DFT results

monoclinic HfO$_2$, complex of F substituting for O and the H interstitial (F$_\text{O}$–H$_\text{i}$), at the O site with 3 Hf neighbors (average distance 2.08 Å), spin moment 0 μB in the +2 charge state and 1 μB in the +1 charge state; hybrid DFT (HSE06) (remark: one charge is never the lowest (negative U); the pair isn't bound at some charges); transition level above valence band (+2/+1): 5.32 eV; transition level below conduction band (+2/+1): 0.40 eV
gas-phase encounter complex of MoOF$_4$ and Si(NH$_2$)$_4$ leading to MoO(NH$_2$)F$_3$ and SiF(NH$_2$)$_3$, singlet; second reactant: a molecular model of an amino group; surface modeled: silicon nitride; PW6B95-D3(BJ)//ωB97X-D3(BJ) (remark: not checked against measurements); enthalpy at 298 K relative to the separated reactants: -98.0 kJ/mol
bond-breaking step that turns adsorbed AlCl3F into adsorbed AlCl3 plus fluorine adatom on Al/Rh-terminated RhAl(110); optB88-vdW//rev-vdW-DF2 (remark: the same calculation in rev-vdW-DF2 missed its lab check; only an estimate, as no saddle converged); activation barrier from the adsorbed reactant: 1.36 eV
amorphous SiO$_2$ film surface with an areal OH density of 4.1/nm², tricarbonyl(cycloheptatriene)molybdenum adsorbed on a full inhibitor layer of butylphosphonic acid (bound by BuPO3H2 + OH* → PC4H10O3* + H2O; 3.4 per nm²), supercell area of 1.45 nm²; rev-vdW-DF2//r²SCAN+rVV10 (remark: not checked against measurements; one patch of a glass that a learned potential made; the slab has a lower form); molecular adsorption energy (negative if bound): -0.68 eV
OsAl (Pm-3m), jump of one host Os atom into a neighboring Os vacancy, 3 Å jump with fractional vector 1, 0, 0; RPBE (remark: not checked against measurements); energy barrier: 2.67 eV
melt-quenched amorphous InGaZnO$_4$ (quench rate 270 K/ps), Ga atom (with a share of the trapped electrons; neighbours O at 1.84, 1.88 and 1.97 Å; nearest metal Zn at 2.52 Å; 1.47 Å from the defect) at an O vacancy (charge 0; the missing O was bonded to 1 Ga and 2 Zn; nearest metals Ga at 1.5 Å, Zn at 1.7 Å, Zn at 1.9 Å, Ga at 2.7 Å and Ga at 2.7 Å); LAK ΔSCF on r²SCAN geometries (remark: not checked against measurements; a learned potential made the glass; includes a lasting rearrangement of the glass); core-level Ga 2p binding-energy shift (relative to its element's mean in the defect-free film): -0.25 eV
gaseous WF3, name: tungsten trifluoride; ωB97X-D3(BJ) (remark: a ground state's spin is unsure); zero-point energy: 0.155 eV
a shorted capacitor of tetragonal (P4mm) PbTiO3 (001) between Pt(001) electrodes, 17 cation planes thick, ending in PbO, fcc Pt strained to fit the film, single domain, with Ba in place of all the outermost cations at its top interface, polarized toward the top interface; r²SCAN+rVV10 (remark: not checked against measurements; carriers spilled into the film in r2SCAN+rVV10, so barriers and fields reflect a pinned band edge, not the interface); out-of-plane zero-field polarization of the structure in the film's middle: 72.0 μC/cm²; electric displacement field in the film's middle: 69.7 μC/cm²
gaseous BFCl2, name: dichlorofluoroborane; ωB97M-V//ωB97X-D3(BJ); B 2p share of the extra electron's orbital in the relaxed anion: 36 %; B 2s share of the extra electron's orbital in the relaxed anion: 24 %; Cl 3p share of the extra electron's orbital in the relaxed anion: 20 %; F 2p share of the extra electron's orbital in the relaxed anion: 6 %; share of the extra electron's orbital in the relaxed anion that lies outside the free atoms' occupied shells: 15 %; root-mean-square radius of the extra electron's orbital in the relaxed anion: 1.9 Å
amorphous InZnO_x (In/Zn = 1/5), In atom (bonded to 5 O; 3.80 Å from the defect) at an O vacancy holding one H (charge +1; as H on metal; the missing O was bonded to 3 In; nearest metals In at 2.1 Å, In at 2.2 Å, In at 2.9 Å, In at 3.5 Å and Zn at 3.6 Å); HSE06 on r²SCAN geometries (remark: such values missed their lab check, which had only other elements; a learned potential made the glass); quadrupole coupling C_Q of ¹¹⁵In: -218 MHz
rutile MgF$_2$ (P4$_2$/mnm, no. 136), Al interstitial (Al$_\text{i}$); r²SCAN with HSE06 band edges (remark: a lower state may be missing; an unsure finite-size correction); zero phonon line (hole capture at charge +1): 6.25 eV; relaxation energy (hole capture at charge +1): 2.05 eV; mean phonon energy (hole capture at charge +1): 61 meV; lower bound on the Huang Rhys factor (hole capture at charge +1): 33.7; classical barrier to nonradiative capture (hole capture at charge +1): 2.15 eV; emission width at 300 K (hole capture at charge +1): 0.92 eV
wurtzite AlN, Co substituting for Al (Co$_\text{Al}$), most favourable atomic arrangement for each defect charge; hybrid DFT (HSE06) (remark: not checked against measurements); change in formation energy at a hydrostatic volume change of -1.5% (charge 0): 38 meV; change in formation energy at a hydrostatic volume change of +1.5% (charge 0): -36 meV; change in formation energy at -2% biaxial strain in the (001) plane (charge 0): 66 meV; change in formation energy at +2% biaxial strain in the (001) plane (charge 0): -83 meV; change in formation energy at -1% strain under uniaxial stress along [100] in the most favourable orientation (charge 0): 5 meV; change in formation energy at +1% strain under uniaxial stress along [100] in the most favourable orientation (charge 0): -19 meV